{"compound": "cubic Hf1 N1", "space_group": "Fm3̄m", "system": "Ir impurity, element-rich limits at μi = μi(pure element) or where a vacancy formation energy reaches zero, other compounds neglected", "method": "RPBE on r2SCAN geometries", "remark": "the same calculation in r2SCAN missed its lab check", "activation energy for Hf-vacancy-mediated diffusion at equilibrium under Hf-rich conditions, referenced to the most stable site [eV]": 4.16, "equilibrium activation energy for diffusion by the N vacancy mechanism, relative to its most stable site (Hf-rich limit) [eV]": 2.93, "equilibrium activation energy for diffusion by the Hf vacancy mechanism, relative to its most stable site (N-rich limit) [eV]": 2.49, "activation energy for N-vacancy-mediated diffusion at equilibrium under N-rich conditions, referenced to the most stable site [eV]": 4.32}
{"compound": "cubic C1 Hf1", "space_group": "Fm3̄m", "system": "Ge impurity, element-rich limits at μi = μi(pure element) or where a vacancy formation energy reaches zero, other compounds neglected", "method": "r2SCAN", "remark": "this method missed its lab check", "activation energy for Hf-vacancy-mediated diffusion at equilibrium under Hf-rich conditions, referenced to the most stable site [eV]": 15.30, "equilibrium activation energy for diffusion by the C vacancy mechanism, relative to its most stable site (Hf-rich limit) [eV]": 3.47, "equilibrium activation energy for diffusion by the Hf vacancy mechanism, relative to its most stable site (C-rich limit) [eV]": 10.96, "activation energy for C-vacancy-mediated diffusion at equilibrium under C-rich conditions, referenced to the most stable site [eV]": 4.91}
{"compound": "hexagonal B2 Hf1", "space_group": "P6/mmm", "system": "La impurity, element-rich limits at μi = μi(pure element) or where a vacancy formation energy reaches zero, other compounds neglected", "method": "PBEsol on r2SCAN geometries", "remark": "the same calculation in r2SCAN missed its lab check; may not be converged with the cell's size; this route is in doubt", "activation energy for Hf-vacancy-mediated diffusion at equilibrium under Hf-rich conditions, referenced to the most stable site [eV]": 11.55, "equilibrium activation energy for diffusion by the Hf vacancy mechanism, relative to its most stable site (B-rich limit) [eV]": 8.31}